First-principles data

| Crystal | Space group | Case | Theory | Result |
|---|---|---|---|---|
| rhombohedral KNbO3 | R3m | V substituting for Nb, 14.3% V | HSE06 | a 5.655 angstrom; unit-cell edge length c 6.977 angstrom; mean distance between the dopant and its 6 nearest neighbours 1.969 angstrom; relative variation of the volume per atom -0.342 % |
| (010) Pb3SeTe2 surface | No. 59 | 9.5 Å thick film | HSE12 | calculated energy gap 1.38 eV |